Computed values

r²SCAN+rVV10 shifted to the HSE06 gap gives triclinic UI2Br4 (space group P-1) a calculated absorption onset energy minus bandgap of 0.31 eV, a threshold energy for direct absorption of 10 per micrometer of 2.14 eV and an ideal PCE at 0.5 μm absorber thickness (direct transitions only) of 21.0 %. HSE06 predicts that Mn<sub>4</sub>O<sub>7</sub> (space group No. 2) has a calculated smallest direct band-gap energy E<sub>g</sub>,dir of 1.20 eV. r2SCAN gives Ca2MgIn3 (space group Fmmm) a n(In 5s) per atom summed over filled states of 1.3, a DOS-weighted average of E − E<sub>F</sub> over occupied In 5s states of -5.74 eV, a n(In 5p) per atom summed over filled states of 2.9 and a DOS-weighted average of E − E<sub>F</sub> over occupied In 5p states of -2.18 eV. r2SCAN predicts that Ba<sub>2</sub>InGa (space group No. 38) has a product of resistivity and electron mean free path along the least favourable axis of 67.3 ×10⁻¹⁶ Ω m². r²SCAN+U+rVV10 predicts that MnSnGeCl6 (space group P-31c) has an average electron effective mass of 1.20 m0. r2SCAN gives V<sub>2</sub>PdPt<sub>3</sub> (space group No. 25) a volume per atom of 14.5 A^3/atom. r²SCAN shifted to the HSE06 gap predicts that Na<sub>4</sub>Y<sub>3</sub>NpS<sub>8</sub> (space group No. 166) has a calculated absorption onset energy minus bandgap of 0.03 eV, a threshold energy for direct absorption of 10 per micrometer of 2.75 eV, an α<sub>direct</sub> at λ = 589 nm of 3.2 per μm and an ideal PCE at 0.5 μm absorber thickness (direct transitions only) of 24.0 %. r2SCAN predicts that ScPtSi (space group Pnma) has a plasma frequency ω<sub>p</sub> of 3.87 eV, an RMS Fermi velocity of 5.17 ×10⁵ m/s, a ρ·λ of 17.8 ×10⁻¹⁶ Ω m², an ω<sub>p</sub>,min of 3.02 eV, an ω<sub>p</sub>,max of 5.10 eV and a best-axis ρλ of 10.1 ×10⁻¹⁶ Ω m². r2SCAN gives ScRuPdGa (space group F-43m) an average volume of scandium atoms by Bader partitioning of 9.5 Å³, an average volume of ruthenium atoms by Bader partitioning of 19.2 Å³, an average volume of palladium atoms by Bader partitioning of 18.5 Å³ and an average volume of gallium atoms by Bader partitioning of 13.3 Å³. r2SCAN gives La<sub>2</sub>NiZrS<sub>5</sub> (space group No. 36) a mean Bader charge on lanthanum atoms of 1.87 e, a mean Bader charge on nickel atoms of 0.26 e, a mean Bader charge on zirconium atoms of 1.99 e and a mean Bader charge on sulfur atoms of -1.20 e. r2SCAN gives Ti4CuZnN2 (space group P-6m2) a mean Bader charge on titanium atoms of 1.45 e, a mean Bader charge on copper atoms of -1.05 e, a mean Bader charge on zinc atoms of -0.94 e and a mean Bader charge on nitrogen atoms of -1.90 e. r2SCAN gives SmRh (space group No. 221) a closest Sm–Rh contact distance of 3.01 angstrom.